| Crystal | Symmetry | Theory | Theoretical fundamental gap including spin–orbit effects [eV] |
|---|---|---|---|
| PdSi₆₄ | No. 215 | HSE06 | 1.10 |